BaNb2O6 (Pbam), Re substituting for Nb, 1 in 8 | DFT (LDA) (remark: doubtful: it includes the strain energy of another functional's geometry) | energy of substitution: 5.07 eV
Hf2TiInC (P2/m), Na_Hf, 1 in 12 | DFT-HSE06 | N(E) within ~0.4 eV of EF: 0.456 states/eV per atom
MgSc2CSb (P2/m) | DFT-r2SCAN | N(E) within ~0.4 eV of EF: 0.436 states/eV per atom
Mg3BN3 (magnesium boronitride) (P4/mmm), Sc_Mg (4-fold site), 1 in 24 | DFT-PBEsol | energy of substitution: -1.80 eV
TiNi2Si2 (I4/mmm), V_Ni^0, 25-atom cell | DFT-HSE06 | N(E) within ~0.4 eV of EF: 0.453 states/eV per atom
SrAuZn3 (I4mm), neutral Au vacancy, 25-atom cell | DFT-r2SCAN | N(E) within ~0.4 eV of EF: 0.468 states/eV per atom
Ru2RhPt (P4mm), (110)-oriented surface, 3.8 Å film | BEEF-vdW | surface energy γ: 2.47 J/m2
MgWRh6 (P4/mmm) | rev-vdW-DF2 | N(E) within ~0.4 eV of EF: 0.847 states/eV per atom
Ba2NiZn (R3m) | r2SCAN+rVV10 | N(E) within ~0.2 eV of EF: 0.801 states/eV per atom | Fermi-surface average of vF: 3.005 10⁵ m/s
BaCaLaN2 (P2/m) | r2SCAN+D3(BJ) | atomic volume: 24.8 Å³ per atom
Fe5Ge3 (P6_3/mcm), Ni_Fe (8-fold site), 1 in 20 | HSEsol | N(E) within ~0.4 eV of EF: 0.369 states/eV per atom | spin polarisation of the electronic states near the Fermi level: -29.30 % | total spin magnetic moment of the cell: 52.74 Bohr magnetons | largest atomic spin magnetic moment: 3.149 Bohr magnetons
Cu2VS4 (P-42m) | MGGAC | N(E) within ~0.2 eV of EF: 0.801 states/eV per atom